DFT results

CuBiS2 (R-3m), (11-20) surface, 4.2 Å film | CHGNet 0.3.0 (machine-learned potential) | surface energy γ: 0.18 J m⁻²
tetragonal Nb4VMn5 (P4/mmm), (110) surface, 4.2 Å film | GGA-PBEsol (remark: doubtful) | surface energy γ: 2.69 J m⁻²
rhombohedral GaAlSe3 (R3c), (11-20) surface, 9.7 Å film | GGA-PBEsol (remark: doubtful: the cells may differ in a second way, such as a distortion that only some of them made, so their differences needn't come from the stated change) | surface energy γ: 0.45 J m⁻²
orthorhombic ordered AgCl0.5Br0.5 (Fmm2), (100) surface, 5.6 Å film | PET-MAD-S 1.6 (machine-learned potential) | surface energy γ: 0.14 J m⁻²
Ga2SnBi2 (I4/mmm), (101) surface, 3.7 Å film | r²SCAN | surface energy γ: 0.45 J m⁻²
orthorhombic Ba5Ca (Amm2), (010) surface, 8.5 Å film | MACE-MPA-0 (machine-learned potential) (remark: doubtful: the cells may differ in a second way, such as a distortion that only some of them made, so their differences needn't come from the stated change) | surface energy γ: 0.28 J m⁻²
monoclinic ordered CdS0.25Se0.75 (C2/m), (010) surface, 9.8 Å film | HSE (remark: doubtful: it includes the strain energy of another functional's geometry) | surface energy γ: 0.59 J m⁻²
tetragonal CdZn2O3 (I-4m2), (100) surface, 5.0 Å film | HSE | surface energy γ: 0.94 J m⁻²
monoclinic SrHOBr (C2/m), (010) surface, 4.2 Å film | MACE-MPA-0+D3(BJ) (machine-learned potential) | surface energy γ: 0.49 J m⁻²
hexagonal Mg5Bi (P-62m), (10-10) surface, 9.6 Å film | AM05 (remark: doubtful: it includes the strain energy of another functional's geometry) | surface energy γ: 0.84 J m⁻²
tetragonal Cs2MgCl4 (I4/mmm), (100) surface, 12.6 Å film | N12-SX (remark: doubtful: it includes the strain energy of another functional's geometry) | surface energy γ: 0.19 J m⁻²
monoclinic VAu (P21/m), (100) surface, 10.9 Å film | GGA-PBEsol | surface energy γ: 1.64 J m⁻²
Hf3ZrPd2 (P4mm), (110) surface, 4.6 Å film | PET-OMAD-S (machine-learned potential) | surface energy γ: 1.70 J m⁻²
Sc5IrZn4 (P4/mmm), (110) surface, 9.3 Å film | MACE-MPA-0 (machine-learned potential) | surface energy γ: 1.27 J m⁻²
hexagonal Ti3AsSe3 (P63/m), (11-20) surface, 9.8 Å film | WC (remark: doubtful: it includes the strain energy of another functional's geometry) | surface energy γ: 1.05 J m⁻²
rhombohedral InAl3P2Sb2 (R3m), (11-20) surface, 4.2 Å film | r²SCAN | surface energy γ: 0.53 J m⁻²
tetragonal CaLaSe2 (I41/amd), (001) surface, 17.8 Å film | PET-OMAD-S (machine-learned potential) | surface energy γ: 0.43 J m⁻²
WPd8 (I4/mmm), (100) surface, 8.2 Å film | PET-OMat-S (machine-learned potential) | surface energy γ: 1.68 J m⁻²
trigonal In2Al2NP3 (P3m1), (11-20) surface, 3.8 Å film | r²SCAN+D4 (remark: doubtful: it includes the strain energy of another functional's geometry) | surface energy γ: 0.73 J m⁻²
orthorhombic CaAg2GeS4 (I222), (100) surface, 10.2 Å film | MACE-MPA-0+D3(BJ) (machine-learned potential) | surface energy γ: 0.45 J m⁻²
GeSiCSn (Pmm2), (100) surface, 5.4 Å film | PET-MAD-S 1.6 (machine-learned potential) | surface energy γ: 0.95 J m⁻²
hexagonal Sc2ZrO (P63/mmc), (11-20) surface, 6.3 Å film | MACE-MPA-0 (machine-learned potential) | surface energy γ: 1.42 J m⁻²
orthorhombic Ga2BAs2Sb (Imm2), (100) surface, 7.8 Å film | HSEsol+SOC (remark: doubtful: it includes the strain energy of another functional's geometry) | surface energy γ: 0.81 J m⁻²
tetragonal NaLi2AgI4 (I-42m), (100) surface, 16.5 Å film | r²SCAN (remark: doubtful: it includes the strain energy of another functional's geometry) | surface energy γ: 0.32 J m⁻²
hexagonal Ca2AgAuAs2 (P-6m2), (11-20) surface, 8.8 Å film | r²SCAN | surface energy γ: 0.86 J m⁻²
orthorhombic YTaN2O (Pnma), (100) surface, 11.4 Å film | optPBE-vdW (remark: doubtful: it includes the strain energy of another functional's geometry) | surface energy γ: 1.68 J m⁻²
tetragonal Sc5GeTe4 (I4/m), (100) surface, 4.6 Å film | GGA-PBEsol | surface energy γ: 0.83 J m⁻²
TaNbC (P3m1), (11-20) surface, 7.8 Å film | SevenNet-0 (machine-learned potential) | surface energy γ: 2.96 J m⁻²
hexagonal MgYRh (P-62m), (10-10) surface, 12.5 Å film | GGA-PBEsol | surface energy γ: 1.26 J m⁻²
monoclinic Sn3TeSe3 (P21/m), (100) surface, 8.8 Å film | MACE-MPA-0 (machine-learned potential) | surface energy γ: 0.11 J m⁻²
tetragonal Cs4RuO4 (I4/m), (100) surface, 17.0 Å film | GGA-PBEsol (remark: not the ground state) | surface energy γ: 0.33 J m⁻²
orthorhombic Ca2MgNi2 (Immm), (100) surface, 12.4 Å film | PET-OMat-S (machine-learned potential) | surface energy γ: 0.86 J m⁻²